Calculated properties

Formula; Space group; Case; Theory; Mean distance to the nearest neighbour [Å]; Distance between the film's outermost nuclei [Å]; Shortest distance between two atoms [Å]
L12 TaIr3; Pm-3m; (311) facet, 7.0 Å thick layer; r2SCAN meta-GGA; 2.627; 5.612; 2.597